Computed values

At the DFT-r2SCAN level, F at the Σ13 (431)[-111] symmetric tilt grain boundary in fcc Cu (substituting for Cu 1.2 Å from the boundary plane, one solute atom per 0.98 nm²) (remark: this method missed its lab check; the solute relaxes over 1 Å off that site) shows a segregation energy relative to a substitutional site in bulk Cu (negative = favorable segregation) of -0.76 eV. At the DFT-r2SCAN level, Sc segregant at the coincidence interface between Cu(111) and β-Si3N4(0001) (A = 0.50 nm² per solute, coincidence lattice of 9:1 surface meshes, azimuthal rotation 0°, Si3N4 strained by -0.3% and -0.3%) (remark: not checked against measurements; an idealized interface, with no sites tried inside the Si3N4) shows a min E_seg vs. substitutional solute in bulk Cu (E_seg < 0: segregation favored) of -1.54 eV. According to DFT-r2SCAN, F at the Cu(111)/TiN(111) coincidence interface with Ti-terminated TiN (solute replacing the most open Cu atom, one per 0.66 nm², 4:3 surface-cell coincidence, 30° rotation, strain on TiN -2.4% and -2.4%) (remark: not checked against measurements; an idealized interface, with no sites tried inside the TiN; the solute relaxes over 1 Å off that site) has a segregation energy relative to a substitutional site in bulk Cu (negative = favorable segregation) of -1.63 eV. At the DFT-PBEsol level, Ga at the Cu(111)/α-quartz SiO2(0001) coincidence interface with O-terminated SiO2 (A = 0.66 nm² per solute, coincidence lattice of 4:1 surface meshes, azimuthal rotation 0°, SiO2 strained by 2.8% and 2.8%) (remark: not checked against measurements; an idealized interface, with no sites tried inside the SiO2) shows a min E_seg vs. substitutional solute in bulk Cu (E_seg < 0: segregation favored) of -0.48 eV.